Calculated properties

crystal	symmetry	case	method	remark	result
4H-SiC	-	oxygen interstitial adjacent to phosphorus substituting for silicon (Oᵢ–P(Si)), 4H polytype, charge -1, Cs symmetry, local vibrational mode: the highest of 5, mostly of atoms other than the defect's O and P, in a phonon gap	DFT-r2SCAN	its lab check passed, but had no case like this	change in harmonic vibrational frequency when carbon-13 replaces one carbon-12 atom 1.91 Å from the defect's phosphorus -16.3 cm⁻¹
substitutional Ir at the Nb site 1.2 Å below the Si-terminated NbSi₂(10-12) surface	-	-	RPBE on rescaled rev-vdW-DF2 geometries	the same calculation in rev-vdW-DF2 missed its lab check on pure metals	reaction energy ΔE for host + Ir(s) → Ir-substituted host + Nb(s) 0.02 eV; segregation energy relative to the equivalent site 4.1 Å below the surface (negative if this site is favored) -0.95 eV
bond scission step Co(CH₂CHCH₂)(CO)₃* → Co(CH₂CHCH)(CO)₃* + H* on the Co/Si-terminated (100) facet of CoSi decorated with Co adatoms at 20.5 nm⁻²	-	1.56 nm² of surface per periodic cell	RPBE//rev-vdW-DF2	may include the slab's own magnetism; an adsorbed state may be short-lived; it may split as it lands; DFT didn't follow the whole path	activation energy from the adsorbed reactant 1.00 eV
reactant complex of the gas-phase abstraction Pt(MeCp)(CH3)3 + F → Pt(MeCp)(CH2)(CH3)2 + HF	-	total electron spin 1/2	ωB97X-D3(BJ)	-	r(C–H) of the scissile bond 1.10 Å; Mayer bond order of the reaction's scissile C–H bond 0.95; F-H internuclear distance for the bond formed in going from reactants to products 2.51 Å; fluorine-hydrogen bond order from Mayer analysis for the bond that the reaction forms 0.00
bare In0.5Ga0.5As(110)	-	etch step (*As)(*Br)GaBr2 → the surface without it + GaBr3(g) (GaBr3 leaving; once the site has reacted with 3 Br2), 1.46 nm² cell	r²SCAN+rVV10	the alloy is an ordered stand-in	shift in the out-of-plane dipole per cell relative to the pre-step surface (positive toward vacuum, after reaction and loss of any volatile product) 0.36 e Å
Pd	Fm-3m	under [111] uniaxial tensile stress	DFT-r2SCAN	a lower, probably false magnetic state was set aside	transverse strain along [1-10] at 1% tensile strain -0.3 %; transverse strain along [1-10] at 2.5% tensile strain -0.8 %; transverse strain along [1-10] at 5% tensile strain -1.5 %; transverse strain along [1-10] at 7.5% tensile strain -2.0 %
monoclinic HfO₂	-	fluorine substituting for oxygen adjacent to calcium substituting for hafnium (FO–CaHf), charge 0, spin 1/2, on the O site with 3 Hf at a mean 2.08 Å, about C1 symmetry, nucleus: O with 1 O at 2.13 Å and 4 Hf at 2.21 to 2.34 Å, 2.13 Å from the atom with the most spin	r²SCAN on HSE06 geometries	this charge is never the stable one	quadrupolar coupling constant χ of oxygen-17 -5.58 MHz; atomic spin population (Voronoi partitioning) 0.354 electrons
cubic Y₂O₃	Ia-3	germanium substituting for yttrium adjacent to germanium substituting for yttrium (GeY–GeY), charge -1, spin 1/2, on the Y site with 6 O at a mean 2.28 Å and the Y site with 6 O at a mean 2.28 Å, about C1 symmetry, nucleus: Ge with 3 O at 1.78 to 1.87 Å, part of the defect and with the most spin	DD-PBE0 on HSE06 geometries	this charge is never the stable one	nuclear quadrupole coupling constant CQ of ⁷³Ge 31.5 MHz; atomic spin population (Voronoi partitioning) 0.503 electrons
bare Ru(0001) slab	-	C atom (bonded to N and 3 C; C-N 1.47 Å, C-C 1.53 Å) of intact adsorbed Mo(NtBu)2(NMe2)2, surface coverage 0.63 nm⁻²	r²SCAN ΔSCF on r²SCAN+rVV10 geometries	not checked against measurements; partly dissociated, with a bond stretched by over 18%	core-level C 1s binding-energy shift (relative to C bonded to N and 3 C in gaseous Mo(NtBu)2(NMe2)2, after adding the adsorbate-free surface's work function) 0.07 eV; initial-state part of the C 1s shift (relative to C bonded to N and 3 C in gaseous Mo(NtBu)2(NMe2)2, after adding the adsorbate-free surface's work function) 1.92 eV; final-state (screening) part of the C 1s shift (relative to C bonded to N and 3 C in gaseous Mo(NtBu)2(NMe2)2, after adding the adsorbate-free surface's work function) -1.85 eV
Mg3CdTe4	P-43m	Pb on Mg's site, an ordered alloy	DD-RSH-CAM	-	nearest-neighbor Pb-Te distance (charge state +2) 2.84 Å; Pb off-site displacement, q = +2 0.01 Å; nearest-neighbor Pb-Te distance (charge state 0) 3.10 Å; Pb off-site displacement, q = 0 0.02 Å
bare (10-10)-oriented β-Si₃N₄ surface	-	intact adsorbed aniline, surface coverage 0.76 nm⁻²	r²SCAN on r²SCAN+rVV10 geometries	at best metastable, as a reacted form is lower; a bond of the surface opens	vacuum level with the adsorbate relative to that of the adsorbate-free surface -1.84 eV
LiF	Fm-3m	under [111] uniaxial tensile stress	DFT-r2SCAN	past the first instability in r2SCAN	dilatation at 32.5% applied strain in tension 34.7 %; dilatation at 35% applied strain in tension 38.3 %; dilatation at 37.5% applied strain in tension 42.1 %; dilatation at 40% applied strain in tension 46.1 %; dilatation at 42.5% applied strain in tension 50.1 %; dilatation at 45% applied strain in tension 54.9 %
amorphous Na2Si2O5	-	reaction Si-O + HF → Si-F + H-O of one molecule with one Si-O bond, at one 1.67 Å bond picked as typical, with the attacked Si bonded to 4 O, and the leaving O to 2 Si at an angle of 128° to the bond	PBE0-D3(BJ) on r²SCAN+rVV10 geometries	barely checked against measurements; a learned potential made the glass; other bonds change too; probably about 0.2 eV too low, to judge by coupled cluster on molecules; the search is unsure in glasses with a metal; the highest of 2 saddles	ΔE‡ (relative to the separated gas molecule and glass) 0.77 eV
gallium zinc oxide (amorphous, 5 Ga per 1 Zn)	-	O atom (neighbours Ga at 1.91 Å (which has 5 O), Zn at 1.92 Å (5 O), Ga at 2.07 Å (5 O), Zn at 2.13 Å (5 O); 3.68 Å from the defect) at an O vacancy (charge 0; the missing O was bonded to 3 Ga; nearest metals Ga at 1.6 Å, Ga at 1.7 Å, Ga at 2.1 Å, Zn at 2.8 Å and Ga at 3.0 Å)	LAK ΔSCF on r²SCAN geometries	not checked against measurements; a learned potential made the glass	O 1s core-level binding energy shift relative to the O average in the defect-free film -1.23 eV
Ir(CH₂CHCH₂)* → Ir* + CH₂CHCH₂* on the Si-terminated IrSi(011) surface (b < a < c setting) with 15.3 Si nm⁻² preadsorbed	-	1.57 nm² of surface per periodic cell	RPBE//rev-vdW-DF2	this method puts whole depositions too far uphill; the surface itself rearranges; an adsorbed state may be short-lived; the layer is metastable	surface reaction energy ΔE, each adsorbate in its own cell 0.44 eV
pyridine adsorbed on hydroxylated α-Al2O3(0001), with 5.1 terminal OH and 5.1 bridging OH per nm²	-	coverage 0.73 per nm², intact	r²SCAN+rVV10	not checked against measurements; a bond of the surface opens	ΔE_ads (negative means binding) -1.43 eV
indium zinc oxide (amorphous, 1 In per 2 Zn)	-	O atom (bonded to 2 In and 2 Zn; 3.48 Å from the defect) at interstitial H (charge +1; as a hydroxyl; nearest metals Zn at 2.3 Å, Zn at 2.4 Å, Zn at 2.5 Å, In at 2.6 Å and Zn at 2.7 Å)	HSE06 on r²SCAN geometries	such values missed their lab check; a learned potential made the glass; includes a lasting rearrangement of the glass; the sign means little, as η is near 1	¹⁷O quadrupole coupling constant (C_Q) 1.48 MHz
non-crystalline In–Ga–Zn oxide with [In]:[Ga]:[Zn] = 2:1:2	-	O atom (of a hydroxyl; neighbours In at 2.16 Å (which has 5 O), In at 2.22 Å (5 O), Zn at 2.33 Å (5 O); H at 0.981 Å; 0.98 Å from the defect) at two interstitial H from a split H2 (charge 0; as one H on metal and a hydroxyl; the metals nearest to either H are Zn at 1.6 Å, In at 2.7 Å, In at 2.8 Å, Zn at 2.8 Å and In at 3.1 Å)	LAK ΔSCF on r²SCAN geometries	a learned potential made the glass	O 1s core-level binding energy shift relative to the O average in the defect-free film 1.40 eV
the reaction CH2C(CH)CH* → CH2CCH* + CH* on Al/Ru-terminated RuAl(110)	-	-	rev-vdW-DF2	this method missed its lab check	activation energy from the adsorbed reactant 0.25 eV
rhombohedral BaTiO₃	R3m	platinum substituting for barium (PtBa)	DD-RSH-CAM	spin-orbit coupling matters here, and is left out; less sure for a partly filled d or f shell; an unsure finite-size correction; the carriers may be the host's own; a charge may not be stable	(+5/+6) level relative to the valence band maximum 0.98 eV; (+5/+6) level's depth below the conduction band minimum 4.22 eV
interstitial H near the interface of Hf₀.₅Zr₀.₅O₂/SiO₂ on Si(001)	-	interface 2, first SiO₂/Hf₀.₅Zr₀.₅O₂ contact, site 1.7 Å inside a-SiO₂, coordinated by 1 O at q = +1, by 2 Hf at q = -1	DFT-HSE06	one site in one model	total spin magnetisation in charge state +1 0.00 Bohr magnetons; d(H–O), shortest bond of the H atom, q = +1 0.971 Å; atomic charge of H in the intrinsic atomic orbital basis, charge state +1 0.41 e
CaF2	Fm-3m	interstitial F next to interstitial H, charge 0, C3v symmetry, local vibrational mode: the highest of 4, mainly a stretch of F-H	DFT-r2SCAN	-	proportion of the vibrational mode's kinetic energy localised on the hydrogen of the defect 0.94; proportion of the vibrational mode's kinetic energy localised on the fluorine of the defect 0.06; vibration angle of the defect's H atom from a ⟨111⟩ direction 1 °
m-HfO₂(-111) fluorinated to 18.3 F per nm²	-	reaction Hf* + 4 F* + 4 CF3COOH(g) → Hf vacancy + Hf(CF3COO)4(g) + 4 HF(g) at a top Hf atom (originally bonded to 6 F; already out on the surface, 6.3 Å from its lattice site), on a reconstructed surface, cell area 1.31 nm²	ωB97M-V//r²SCAN+rVV10	r2SCAN+rVV10 missed its lab check on which materials etch; the surface has many rebuilt forms, and lower ones may exist; the surface is metastable, as it has a lower form	overall reaction energy, normalized per atom removed 3.12 eV
adsorbed Co monomer on N-modified Cu(100) (¼ ML N)	-	-	RPBE	the same calculation in r2SCAN+rVV10 missed its lab check on metal adatoms; the adatom is metastable, as it's lower once it enters or rearranges the surface; the added element's arrangement is assumed	E_ads (vs. isolated atom, negative = bound) -2.951 eV